Calculations on a neutral Te atom on Si's site in hydrogen-covered silicon (111) surface (slab model with a 1.15 nm² lateral cell) with RPBE//r2SCAN+rVV10 (remark: r2SCAN+rVV10 missed its lab check; includes a rearrangement of the surface) yield a segregation energy E(L2) − E(L8) of -0.62 eV and a segregation energy from layer 8 to layer 3, negative if favorable of -0.27 eV.